Calculated properties

According to PBEsol ΔSCF on r2SCAN+rVV10 geometries, an F atom (bonded to 2 Cu of the surface; F-surface Cu 2.01 Å) of reacted SF6 (split into F3S (with no bond to the surface) and 3 × F (on Cu)) on pristine copper (100) substrate (surface coverage 0.99 nm⁻²) (remark: not checked against measurements; other products may be lower) has a core-level F 1s binding-energy shift (relative to F bonded to S in gaseous SF6, after adding the adsorbate-free surface's work function) of -7.02 eV.
According to PBEsol ΔSCF on r2SCAN+rVV10 geometries, an F atom (bonded to Zn of the surface; accepting an H bond from O) of reacted NF3 (split into NO (with O from the slab, on O) and 3 × F (on Zn)) on ZnO(0001) (wurtzite, hydroxylated, 5.6 bridging OH/nm²) (surface coverage 0.92 nm⁻²) (remark: not checked against measurements; the slab has an unscreened polarization field; other products may be lower) has a core-level F 1s binding-energy shift (relative to F bonded to N in gaseous NF3) of -7.79 eV.
According to HSE06 ΔSCF on r2SCAN+rVV10 geometries, an F atom (bonded to C; one of 6 alike) of intact adsorbed hexafluoroacetylacetone (enol) on hydroxylated hexagonal La2O3(0001) with a surface OH concentration of 10.0 × 10¹⁴ cm⁻² (surface coverage 0.83 nm⁻²) (remark: not checked against measurements; one of several forms of this termination; the surface is metastable, as it has a lower form; a bond of the surface opens; a little less sure, as it converged slowly) has a core-level F 1s binding-energy shift (relative to F bonded to C in gaseous Hhfac, a mean over 6 such atoms) of -2.46 eV.
At the PBEsol ΔSCF on r2SCAN+rVV10 geometries level, an F atom (bonded to Si, and to Hf of the surface) of intact adsorbed SiMe3F on hydroxyl-covered monoclinic HfO2(-111) with OH densities of 2.3 nm⁻² (terminal) and 2.3 nm⁻² (bridging) (surface coverage 0.76 nm⁻²) (remark: not checked against measurements; at best metastable, as a reacted form is lower) shows a core-level F 1s binding-energy shift (relative to F bonded to Si in gaseous SiMe3F) of 0.26 eV.
According to PBEsol ΔSCF on r2SCAN+rVV10 geometries, an F atom (bonded to B; one of 3 alike) of intact adsorbed BF3 on Si(100)-(2×1) with one NH2 and one H coadsorbed on each dimer in a non-alternating arrangement along the row (surface coverage 0.85 nm⁻²) (remark: not checked against measurements) has a core-level F 1s binding-energy shift (relative to F bonded to B in gaseous BF3) of -4.78 eV.
According to HSE06 ΔSCF on r2SCAN+rVV10 geometries, an F atom (bonded to S; one of 5 alike) of intact adsorbed SF6 on hydroxylated monoclinic ZrO2(-111), with 4.5 bridging OH per nm² (coverage 0.75 per nm²) (remark: not checked against measurements; less sure, as electrons probably drifted into a level that the hole pulls down) has a core-level F 1s binding-energy shift (relative to F bonded to S in gaseous SF6) of -0.90 eV.
At the PBEsol ΔSCF on r2SCAN+rVV10 geometries level, an F atom (in a molecule with no bond to the surface; bonded to C; F-C 1.31 Å; one of 4 alike) of intact adsorbed hexafluorobutadiene on amorphous Al2O3 with 7.2 OH groups/nm² (surface coverage 0.90 nm⁻²) (remark: not checked against measurements; one small patch, and a learned potential made the glass; the surface is metastable, as it has a lower form) shows a core-level F 1s binding-energy shift (relative to F bonded to C in gaseous C4F6, F-C 1.31 Å) of -1.42 eV.
According to HSE06 ΔSCF on r2SCAN+rVV10 geometries, an F atom (in F4Mo; bonded to Mo) of the adsorbed product of the step O-H* + O-MoF5* → (O)2MoF4* + HF (earlier: MoF6 binds at O-H and loses F as HF) on amorphous InGaZnO4 with 6.9 OH per nm² (coverage 0.86 per nm²) (remark: not checked against measurements; one small patch, and a learned potential made the glass; the surface is metastable, as it has a lower form; the product may have lower forms) has a core-level F 1s binding-energy shift (relative to F bonded to Mo in gaseous MoF6) of -2.63 eV.
According to RPBE ΔSCF on r2SCAN+rVV10 geometries, an F atom (bonded to Ti of the surface; one of 2 alike) of reacted ClF3 (split into ClF2 (on Ti) and F (on Ti)) on NH/TiN(111) (1 ML, bulk-continuation N sites) (surface coverage 1.08 nm⁻²) (remark: not checked against measurements; an idealized termination; other products may be lower) has a core-level F 1s binding-energy shift (relative to F bonded to Cl in gaseous ClF3, a mean over 3 such atoms, after adding the adsorbate-free surface's work function) of -6.55 eV.
According to HSE06 ΔSCF on r2SCAN+rVV10 geometries, an F atom (bonded to Ga of the surface) of reacted WF6 (split into F5W (on Ga and O) and F (on Ga)) on bare β-Ga2O3(010) (coverage 0.73 per nm²) (remark: not checked against measurements; the surface is metastable, as it has a lower form; other products may be lower) has a core-level F 1s binding-energy shift (relative to F bonded to W in gaseous WF6) of -4.40 eV.
According to HSE06 ΔSCF on r2SCAN+rVV10 geometries, an F atom (bonded to Mo, and to Ti of the surface; one of 2 alike) of intact adsorbed MoF6 on bare (101) surface of anatase TiO2 (surface coverage 0.86 nm⁻²) (remark: not checked against measurements; at best metastable, as a reacted form is lower) has a core-level F 1s binding-energy shift (relative to F bonded to Mo in gaseous MoF6) of -2.45 eV.
According to r2SCAN ΔSCF on r2SCAN+rVV10 geometries, an F atom (bonded to N; one of 3 alike) of intact adsorbed NF3 on pristine tungsten (110) substrate (surface coverage 0.88 nm⁻²) (remark: not checked against measurements; at best metastable, as a reacted form is lower) has a core-level F 1s binding-energy shift (relative to F bonded to N in gaseous NF3, after adding the adsorbate-free surface's work function) of -3.88 eV, an initial-state part of the F 1s shift (relative to F bonded to N in gaseous NF3, after adding the adsorbate-free surface's work function) of 0.64 eV and a final-state (screening) part of the F 1s shift (relative to F bonded to N in gaseous NF3, after adding the adsorbate-free surface's work function) of -4.52 eV.
At the r2SCAN ΔSCF on r2SCAN+rVV10 geometries level, an F atom (bonded to 2 Ru of the surface) of the adsorbed product of the step WF6 → WF5* + F* on (0001) face of ruthenium with 25% of its hcp hollows filled by oxygen in a 2×2 superstructure (surface coverage 0.99 nm⁻²) (remark: not checked against measurements; the product may have lower forms) shows a core-level F 1s binding-energy shift (relative to F bonded to W in gaseous WF6, after adding the adsorbate-free surface's work function) of -5.39 eV, an initial-state part of the F 1s shift (relative to F bonded to W in gaseous WF6, after adding the adsorbate-free surface's work function) of -1.91 eV and a final-state (screening) part of the F 1s shift (relative to F bonded to W in gaseous WF6, after adding the adsorbate-free surface's work function) of -3.48 eV.